Computed values

Calculations on the calcium mercury oxide CaHgO2 [R-3m, rhombohedral] (temperature: 300, bands: hse06, carriers: electrons, doping: 19) with strained cells' stresses (r²SCAN+rVV10) yield a longitudinal modulus, as AMSET was given it of 100 GPa.

Calculations on Sn2Cd2AsP3 [C2, monoclinic] with strained cells' stresses (r²SCAN+rVV10) yield a longitudinal modulus, as AMSET was given it of 104 GPa.

Calculations on Na2Ga2GeS6 [Fdd2] with strained cells' stresses (r²SCAN+rVV10) yield a longitudinal modulus, as AMSET was given it of 46 GPa.

With strained cells' stresses (r²SCAN), we obtain for BeP2 [C2/c] a longitudinal modulus, as AMSET was given it of 198 GPa.

With strained cells' stresses (r²SCAN), we obtain for Zn2SeS [P-4m2, tetragonal] a longitudinal modulus, as AMSET was given it of 115 GPa.

Calculations on the beryllium cadmium tin phosphide BeCdSn2P4 [I-4, tetragonal] with strained cells' stresses (r²SCAN+rVV10) yield a longitudinal modulus, as AMSET was given it of 129 GPa.

Calculations on sulvanite-type copper niobium selenide (temperature: 600, bands: hse06, carriers: holes, doping: 19) with strained cells' stresses (r²SCAN+rVV10) yield a longitudinal modulus, as AMSET was given it of 77 GPa.

With strained cells' stresses (r²SCAN), we obtain for the thallium silver tin telluride Tl2Ag2SnTe4 [Fmm2, orthorhombic] a longitudinal modulus, as AMSET was given it of 42 GPa.

With strained cells' stresses (r²SCAN), we obtain for InZnPSe [R3m, rhombohedral] a longitudinal modulus, as AMSET was given it of 106 GPa.

With strained cells' stresses (r²SCAN+rVV10), we obtain for the zinc beryllium telluride Zn3BeTe4 [I-42m, tetragonal] (temperature: 900, bands: hse06, carriers: holes, doping: 19) a longitudinal modulus, as AMSET was given it of 93 GPa.

With strained cells' stresses (r²SCAN+rVV10), we obtain for In2AlSb3 [I-4m2] a longitudinal modulus, as AMSET was given it of 83 GPa.

Calculations on alpha-scandium oxyhydroxide with strained cells' stresses (r²SCAN) yield a longitudinal modulus, as AMSET was given it of 188 GPa.

Calculations on LaGeSe3 [P21/c, monoclinic] with strained cells' stresses (r²SCAN+rVV10) yield a longitudinal modulus, as AMSET was given it of 76 GPa.

Calculations on Mg2CdO3 [P-3m1] with strained cells' stresses (r²SCAN) yield a longitudinal modulus, as AMSET was given it of 278 GPa.

With strained cells' stresses (r²SCAN+rVV10), we obtain for In2Te2S [Cc] a longitudinal modulus, as AMSET was given it of 39 GPa.

Calculations on the calcium tin fluoride Ca3SnF2 [Pnma, orthorhombic] (temperature: 600, bands: hse06, carriers: holes, doping: 19) with strained cells' stresses (r²SCAN) yield a longitudinal modulus, as AMSET was given it of 83 GPa.

Calculations on the thallium niobium selenide Tl3NbSe4 [I-43m, cubic] with strained cells' stresses (r²SCAN+rVV10) yield a longitudinal modulus, as AMSET was given it of 36 GPa.

With strained cells' stresses (r²SCAN), we obtain for the lead copper oxide PbCu2O2 [C2/c, monoclinic] (temperature: 900, bands: hse06, carriers: holes, doping: 19) a longitudinal modulus, as AMSET was given it of 85 GPa.

Calculations on Ba2(CN2)F2 [Cmce] (temperature: 900, bands: hse06, carriers: holes, doping: 19) with strained cells' stresses (r²SCAN) yield a longitudinal modulus, as AMSET was given it of 92 GPa.

With strained cells' stresses (r²SCAN+rVV10), we obtain for the yttrium scandium selenide YScSe3 [Pnma, orthorhombic] (temperature: 600, bands: hse06, carriers: electrons, doping: 19) a longitudinal modulus, as AMSET was given it of 115 GPa.

Calculations on the strontium indium phosphide Sr3In2P4 [Pnnm, orthorhombic] with strained cells' stresses (r²SCAN+rVV10) yield a longitudinal modulus, as AMSET was given it of 92 GPa.

Calculations on ScRhTe [F-43m] with strained cells' stresses (r²SCAN) yield a longitudinal modulus, as AMSET was given it of 190 GPa.

Calculations on the copper magnesium indium sulfide CuMg2InS4 [I-42m, tetragonal] with strained cells' stresses (r²SCAN+rVV10) yield a longitudinal modulus, as AMSET was given it of 98 GPa.

Calculations on BaMg2P2 [P-3m1] with strained cells' stresses (r²SCAN+rVV10) yield a longitudinal modulus, as AMSET was given it of 112 GPa.

Calculations on the ruthenium silicide RuSi2 [Cmce, orthorhombic] with strained cells' stresses (r²SCAN) yield a longitudinal modulus, as AMSET was given it of 365 GPa.

Calculations on CsLaZnTe3 [Cmcm] with strained cells' stresses (r²SCAN+rVV10) yield a longitudinal modulus, as AMSET was given it of 35 GPa.

Calculations on chalcopyrite magnesium germanium phosphide with strained cells' stresses (r²SCAN+rVV10) yield a longitudinal modulus, as AMSET was given it of 121 GPa.

Calculations on Al2CS [P-3m1] (temperature: 900, bands: hse06, carriers: holes, doping: 19) with strained cells' stresses (r²SCAN+rVV10) yield a longitudinal modulus, as AMSET was given it of 109 GPa.

With strained cells' stresses (r²SCAN+rVV10), we obtain for InZnAsTe [R3m, rhombohedral] (temperature: 600, carriers: holes, doping: 19) a longitudinal modulus, as AMSET was given it of 90 GPa.

Calculations on Zn3Te2Se [Cc] with strained cells' stresses (r²SCAN) yield a longitudinal modulus, as AMSET was given it of 90 GPa.

Calculations on behierite (tantalum borate) with strained cells' stresses (r²SCAN) yield a longitudinal modulus, as AMSET was given it of 529 GPa.

Calculations on the silver beryllium aluminum telluride AgBe2AlTe4 [I-42m, tetragonal] with strained cells' stresses (r²SCAN+rVV10) yield a longitudinal modulus, as AMSET was given it of 91 GPa.